DFT results

1. NiAs-type IrSn [P6_3/mmc, hexagonal], manganese replacing iridium, 16.7% Mn substitution: DFT (LDA) density of electronic states g(E) within roughly 0.4 eV on either side of the Fermi level 0.555 states/eV per atom, degree of spin polarisation around EF -20.48 %, total spin magnetic moment of the cell 3.17 μ_B, maximum site-projected spin moment 3.202 μ_B
2. Ta3Ni2(110) surface [I4/mmm, tetragonal], 8.9 Å thick film: OFR2 work function 4.6 eV
3. ordered Mg0.625Zn0.375 [C2/m, monoclinic], gallium replacing zinc (next to 8 Mg and 4 Zn), 1 in every 12 substituted: DFT-r2SCAN (remark: doubtful) energy of substitution -0.1 eV
4. Mg2MnCl6, neutral magnesium antisite on the chlorine site (next to 2 Mg and 1 Mn) in a sheet, cell size N_atoms = 27: HISS (remark: doubtful) CBM depth below vacuum 3.0 eV
5. BaLa2O2(101) surface [I4/mmm, tetragonal], 12.2 Å thick film: r2SCAN-L density of electronic states g(E) within roughly 0.2 eV on either side of the Fermi level 1.012 states/eV per atom
6. ordered Cd0.6Zn0.4S(100) surface [Imm2, orthorhombic], 5.9 Å thick film: HSE12s calculated electronic band gap 3.0 eV
7. Li4SrAs2(11-20) surface [R-3m, rhombohedral], 8.7 Å thick film: DFT-r2SCAN calculated direct gap Eg,dir 1.464 eV
8. CsZnAs [P-6m2, hexagonal]: PET-OMat-S (machine-learned potential) C44 9.14 GPa, Poisson's ratio from the Hill-averaged bulk and shear moduli 0.246, polycrystalline P-wave velocity 3.170 km s⁻¹, aggregate shear-wave velocity VS 1.841 km s⁻¹, Debye temperature derived from elastic moduli 191.5 K
9. BaLaSr2Zn [Cmcm]: vdW-DF-cx (remark: doubtful: it includes the strain energy of another functional's geometry) mixing energy relative to Ba2Sr2Zn and La2Sr2Zn in the I4/mmm structure -31.46 meV per atom
10. Y2Pt3Al [P6_3/mmc, hexagonal]: DFT-PBEsol density of electronic states g(E) within roughly 0.4 eV on either side of the Fermi level 0.500 states/eV per atom, GH 74.99 GPa, Young's modulus E in the Hill approximation 194.0 GPa, C11 302.2 GPa, C12 82.75 GPa, C13 90.18 GPa
11. CrRh [Cmmm, orthorhombic]: DFT-PBEsol bulk modulus B0 282 GPa
12. MoPt3 [Pmmm, orthorhombic]: DFT-HSE06 density of electronic states g(E) within roughly 0.2 eV on either side of the Fermi level 0.531 states/eV per atom, ⟨vF⟩ 7.049 10⁵ m/s
13. CuZnAs(110) surface [F-43m, cubic], 8.1 Å thick film: DFT-r2SCAN nearest-neighbor distance averaged over all atoms 2.439 Å, vertical distance between the film's topmost and bottommost nuclei 6.090 Å, shortest interatomic contact 2.376 Å
14. Mg5TiIr6(001) surface [Immm, orthorhombic], 13.0 Å thick film: DFT-r2SCAN nearest-neighbor distance averaged over all atoms 2.619 Å, vertical distance between the film's topmost and bottommost nuclei 11.40 Å, shortest interatomic contact 2.512 Å
15. Ga2GeTe [I-42d, tetragonal]: PET-MAD-S 1.6 (machine-learned potential) C44 39.06 GPa, Poisson's ratio from the Hill-averaged bulk and shear moduli 0.271, polycrystalline P-wave velocity 4.191 km s⁻¹, aggregate shear-wave velocity VS 2.349 km s⁻¹, Debye temperature derived from elastic moduli 261.4 K
16. Ti2V11 [R-3m, rhombohedral], neutral vacancy on the vanadium sublattice (6-fold site), cell size N_atoms = 52: DFT-r2SCAN density of electronic states g(E) within roughly 0.4 eV on either side of the Fermi level 1.272 states/eV per atom